{"formula": "AlInP2", "sg": "P-4m2", "case": "Bi replacing Al", "xc": "r2SCAN with HSE06 band edges", "remark": "such peaks were too low in GaN", "vertical emission energy for radiative electron capture by the +1 state [eV]": 1.16}
{"formula": "pseudomorphic Ge on Si(001)", "case": "Ge atom (bonded to 2 Si at 2.41 to 2.57 Å and 2 Ge at 2.44 Å; 4.2 Å from the defect's centre; 0.6 Å into the Ge from the interface) at interstitial H (charge -1; 1.9 Å into the Si from the interface) in a stack", "xc": "HSE06 ΔSCF", "remark": "atoms' shifts narrowly missed their lab check; one small model of the interface", "Ge 2p binding energy shift with respect to the average in the interior of defect-free germanium [eV]": -0.66}
{"formula": "interstitial H in amorphous In-Ga-Zn oxide (In:Ga:Zn = 5:1:6)", "case": "mean over samples, Fermi level at the conduction band minimum, against ½H2", "xc": "HSE06 (relaxed in HSE06)", "remark": "a learned potential made the glass; the activation energy is too high, to judge by measurements", "E_f + Em (lowest formation energy, long-range migration barrier), q = +1 [eV]": -0.04}
{"formula": "amorphous Si40C44H60 (SiC:H, [H] = 42 at.%)", "case": "reaction Si-CH3 + CH3OH → Si-OCH3 + CH4 of one molecule with one Si-CH3 bond, at one 1.89 Å bond picked for a low product, with the attacked Si bonded to 4 C, and the leaving C to 3 H and 1 Si at angles of 104°, 109° and 122° to the bond, before the molecule comes", "xc": "r2SCAN+rVV10", "remark": "the glass is a bond-switching model", "atoms-in-molecules (AIM) charge on the Si undergoing attack [e]": 2.79, "partial charge (Bader) on the leaving C [e]": -0.72}
{"formula": "AlN", "sg": "P63mc", "case": "recoiling Al atom, wurtzite structure, bonded to 4 N, 192-atom cell at 0 K, kicked about 3° off [000-1], 69° from pointing at a bonded neighbour, on a line that passes 0.2 Å from the N atom 3.1 Å ahead, one trajectory after a recoil of 106 eV", "xc": "r2SCAN molecular dynamics", "recoil atom kinetic energy after 35.78 fs [eV]": 2.15, "recoil atom kinetic energy after 53.38 fs [eV]": 1.87, "recoil atom kinetic energy after 80.78 fs [eV]": 2.65, "recoil atom kinetic energy after 120.06 fs [eV]": 1.54, "recoil atom kinetic energy after 179.75 fs [eV]": 0.18, "recoil atom kinetic energy after 269.83 fs [eV]": 0.29}
{"formula": "CHCCH(CH)O(ads) on Rh(100)", "xc": "optB88-vdW//rev-vdW-DF2", "remark": "the same calculation in rev-vdW-DF2 missed its lab check", "E_form (ref. CH4(g), H2O(g), H2(g)) [eV]": 4.49}
{"formula": "m-hafnium oxide", "case": "Ba replacing Hf next to S replacing O, in its lowest form at each charge", "xc": "DFT (r2SCAN)", "remark": "not checked against measurements", "V_rel (q = -2, EF = VBM) [Å³]": 23.1, "relaxation volume (charge state -2, electron reservoir at the CBM) [Å³]": 21.4, "change in formation energy per unit tensile biaxial strain in the (001) plane for charge state -2 with the Fermi level at the valence band maximum [meV/%]": -665, "linear coefficient of E_f(ε) for uniaxial stress in the [100] direction, ε > 0 in tension, charge state -2, εF at the VBM [meV/%]": -191}
{"formula": "the gas-phase silylation MoOF4 + SiH2Cl2 → MoO(SiHCl2)F3 + HF", "xc": "PW6B95-D3(BJ)//ωB97X-D3(BJ)", "remark": "not checked against measurements", "enthalpy change from reactants to products at 298 K [kJ mol⁻¹]": 86.5}
{"formula": "4H-SiC", "sg": "P63mc", "case": "Al on Si's site next to Mg on Si's site, 4H polytype, charge -1, spin 1, on the hexagonal site of Si and the quasi-cubic site of Si, about Cs symmetry, nucleus: C with 3 Si at 1.82 to 1.84 Å and 1 Mg at 2.08 Å, 3.4 Å from the atom with the most spin, mean of 2 alike", "xc": "r2SCAN on HSE06 geometries", "remark": "in a test radical the isotropic part was over 25% off the all-electron value", "isotropic ¹³C hyperfine coupling constant [MHz]": 9.22, "b(¹³C) (where A∥ = a + 2b) [MHz]": 5.40}
{"formula": "bare Mo(110) surface", "case": "one impact of a neutral 25 eV Ar atom, incident along the normal, aimed at a point 0.1 Å from the highest Mo atom, on a line that passes 0.10 Å from Mo at the top and 1.47 Å from Mo 2.1 Å below the top, slab at 0 K, depths below the host's highest atom, negative above it", "xc": "r2SCAN molecular dynamics", "remark": "one trajectory, not a mean", "kinetic energy (KE) of the bombarding particle after 1.2 fs [eV]": 25.03, "kinetic energy (KE) of the bombarding particle after 7.1 fs [eV]": 25.03, "kinetic energy (KE) of the bombarding particle after 13 fs [eV]": 24.91, "kinetic energy (KE) of the bombarding particle after 19 fs [eV]": 23.77, "kinetic energy (KE) of the bombarding particle after 25.5 fs [eV]": 11.45, "kinetic energy (KE) of the bombarding particle after 28.5 fs [eV]": 2.02}
{"formula": "single Pt adatom on Cu(100) with both in-plane lattice constants reduced by 3%", "xc": "transition-state theory on r2SCAN+rVV10", "remark": "not checked against measurements", "hopping rate per path in the easiest direction at 25 °C [s⁻¹]": 0.0012, "hopping rate per path in the easiest direction at 100 °C [s⁻¹]": 1.4, "hopping rate per path in the easiest direction at 250 °C [s⁻¹]": 4600, "hopping rate per path in the easiest direction at 400 °C [s⁻¹]": 410000}
{"formula": "amorphous Ga2O3", "case": "O atom (bonded to 3 Ga; 3.81 Å from the defect) at interstitial H (charge +1; as a hydroxyl; nearest metals Ga at 2.4 Å, Ga at 2.4 Å, Ga at 2.5 Å, Ga at 2.5 Å and Ga at 2.6 Å)", "xc": "DFT (r2SCAN)", "remark": "such values missed their lab check; a learned potential made the glass", "¹⁷O quadrupolar coupling constant C_Q [MHz]": 5.84, "asymmetry parameter of the nuclear quadrupole interaction": 0.38}
{"formula": "amorphous In-Zn oxide (In:Zn = 1:3)", "case": "O atom (bonded to 3 In and 1 Zn at 2.04 to 2.25 Å), defect-free, quenched sample 6", "xc": "HSE06 on r2SCAN geometries", "remark": "such values missed their lab check; a learned potential made the glass", "¹⁷O quadrupolar coupling constant C_Q [MHz]": 2.41}
{"formula": "In4AsP3", "sg": "P-43m", "case": "Ni in an interstitial position, an ordered alloy, with the pure elements as reservoirs", "xc": "r2SCAN+rVV10 with HSE06 band edges", "remark": "a lower state may be missing; not checked against measurements", "formation energy (EF = Eg/2) [eV]": 1.36, "thermodynamically stable charge state at EF = E_VBM + Eg/2 [e]": 0.00}
{"formula": "amorphous InGaZnO_x (In/Ga/Zn molar ratio 3/2/1)", "case": "Ga atom (bonded to 4 O at 1.81 to 1.89 Å), defect-free, quenched sample 8", "xc": "HSE06 on r2SCAN geometries", "remark": "such values missed their lab check; a learned potential made the glass", "⁷¹Ga NMR quadrupolar coupling parameter C_Q [MHz]": 15.0}
{"formula": "amorphous GeSe", "case": "reaction Ge-Se + H2O → Ge-OH + H-Se of one molecule with one Ge-Se bond, at one 2.4 Å bond picked for a low product, with the attacked Ge bonded to 4 Se, and the leaving Se to 2 Ge at an angle of 94° to the bond, in the product", "xc": "r2SCAN+rVV10", "remark": "a learned potential made the glass", "separation between the Ge under attack and the departing Se [angstrom]": 4.02, "separation between the Ge under attack and the incoming molecule's O [angstrom]": 1.78, "d(O_molecule–H_transferred) [angstrom]": 3.60, "leaving Se–transferred H separation [angstrom]": 1.50}